Q: What does r²SCAN give for an O atom (bonded to 1 In, 1 Ga and 1 Zn; 3.04 Å from the defect) at interstitial H (charge -1; as a hydroxyl; nearest metals Zn at 2.5 Å, In at 2.5 Å, In at 2.7 Å, Zn at 2.7 Å and Zn at 2.8 Å) in amorphous phase of InGaZnO4 (270 K/ps quench) (remark: such values missed their lab check; a learned potential made the glass; the structure isn't a minimum in HSE06; it may ionize in a larger cell; metals trap two of the electrons, and in HSE06 such forms are almost never as stable as charge +1; includes a lasting rearrangement of the glass)?
A: The quadrupole coupling C_Q of ¹⁷O is 4.85 MHz and the field-gradient asymmetry η is 0.47.